First-principles data

[PBEsol] α-cristobalite SiO2(101) slab bearing 4.9 single silanols (≡Si-OH) per square nanometer of surface, band of the antisymmetric N-C stretch of CH3 bonded to N (3 modes per cell) at the reacting site after the step Ge-O-H* + Hf(NMe2)4 → Ge-O-Hf(NMe2)3* + HNMe2 (earlier: GeCl4 binds at O-H and loses Cl as HCl, then H2O replaces the grafted group's Cl with OH, releasing HCl (three times)), 1.6 nm² cell (remark: not checked against measurements; the product may have lower forms): I_IR per cell (E ⊥ surface) = 5.2 km/mol
[r2SCAN+rVV10] clean Mo(110), band of the umbrella of CH3 bonded to C (mixed with the antisymmetric deformation of CH3 bonded to C; the higher in wavenumber of 2 such; one mode per cell) at the reacting site after the step ZnEt2 → ZnEt* + Et*, 1.1 nm² cell (remark: not checked against measurements; the product may have lower forms): I_IR per cell (E ⊥ surface) = 2.3 km/mol
[r2SCAN+rVV10] β-Si3N4(10-10) covered with NH2 (4.5 nm⁻²) and NH (4.5 nm⁻²), band of the N-H stretch of NH bonded to two Si (2 modes per cell) at the reacting site before the step N-H* + Hf(NMe2)4 → N-Hf(NMe2)3* + HNMe2, 1.3 nm² cell (remark: not checked against measurements): I_IR per cell (E ⊥ surface) = 6.7 km/mol
[PBEsol] clean Ir(111), band of the symmetric C-H stretch of CH2 bonded to C and Ir (one mode per cell) at the reacting site after the step Pt(MeCp)Me3 → C9H15Pt* + H* (Pt(MeCp)Me3 dissociates at a C-H bond of the ring's methyl), 1.0 nm² cell (remark: not checked against measurements; the product may have lower forms): I_IR per cell (E ⊥ surface) = 0.7 km/mol
[PBEsol] clean Ru(0001), band of the antisymmetric Ru-N stretch of N bonded to C and three Ru (2 modes per cell) at the reacting site after the step NMe2* → NMe* + CH3* (earlier: NMe2 is adsorbed alone), 1.0 nm² cell (remark: not checked against measurements; the product may have lower forms): I_IR per cell (E ⊥ surface) = 0.0 km/mol
[r2SCAN+rVV10] Si(100)-(2×1), with one H on each dimer atom, band of the skeletal bend at CH bonded to two C and Hf (mixed with the antisymmetric Hf-C stretch of CH bonded to two C and Hf; skeletal bend at C bonded to three C and Hf; the 3rd highest in wavenumber of 3 such; one mode per cell) at the reacting site after the step Si-H* + Hf(MeCp)2Me(OMe) → Si-Hf(MeCp)2(OMe)* + CH4, 1.2 nm² cell (remark: not checked against measurements; the product may have lower forms): I_IR per cell (E ⊥ surface) = 0.1 km/mol
[PBEsol] amorphous InGaZnO4 with a surface OH density of 6.9 nm⁻², band of the Ga-O stretch of O bonded to two Ga and two Zn (one mode per cell) at the reacting site before the step O-H* + O-ZnEt* → (O)2Zn* + C2H6 (earlier: ZnEt2 binds at O-H and loses Et as C2H6), 1.2 nm² cell (remark: not checked against measurements; one small patch, and a learned potential made the glass; less sure, as it couples to atoms that were held; rough, from few k-points): absolute IR intensity A per cell (E ∥ surface, both directions summed) = 150 km/mol
[r2SCAN+rVV10] bare W(110), band of the bend of CH bonded to two C and W (the 5th highest in wavenumber of 7 such; one mode per cell) at the reacting site after the step aniline → NHPh* + H* (aniline dissociates at a bond to H), 1.1 nm² cell (remark: not checked against measurements; the product may have lower forms): I_IR per cell (E ⊥ surface) = 4.2 km/mol
[PBEsol] uncovered GaN(10-10), band of the antisymmetric C-H stretch of CH3 bonded to N (4 modes per cell) at the reacting site after the step SiMe3(NMe2) → SiMe3* + NMe2*, 1.0 nm² cell (remark: not checked against measurements; the product may have lower forms): I_IR per cell (E ⊥ surface) = 53 km/mol
[PBEsol] hydroxylated α-Al2O3(0001), with 15.3 bridging OH per nm², band of the O-H stretch of OH bonded to two Al (the higher in wavenumber of 2 such; 3 modes per cell) at the reacting site before the step Ru(chd)(CO)3 → Ru(chd)(CO)2* + CO (chd = 1,3-cyclohexadiene), 1.4 nm² cell (remark: not checked against measurements; rough, from few k-points): absolute IR intensity A per cell (E ∥ surface, both directions summed) = 14 km/mol
[PBEsol] clean, 2×1-reconstructed (001) face of germanium, band of the antisymmetric B-H stretch of BH2 bonded to two Ge (one mode per cell) at the reacting site after the step BH3(g) → BH2* + H* (at the two atoms of one dimer (bare Ge and bare Ge)), 2.6 nm² cell (remark: not checked against measurements; other bonds also changed, which the equation doesn't show; the product may have lower forms; rough, from few k-points): absolute IR intensity A per cell (E ∥ surface, both directions summed) = 21 km/mol
[r2SCAN+rVV10] amorphous HfO2 with a surface OH density of 6.7 nm⁻², band of the bend of OH bonded to two Hf (the highest in wavenumber of 3 such; one mode per cell) at the reacting site before the step O-H* + SiMe3(NMe2) → O-SiMe3* + HNMe2, 1.2 nm² cell (remark: not checked against measurements; one small patch, and a learned potential made the glass): I_IR per cell (E ⊥ surface) = 8.0 km/mol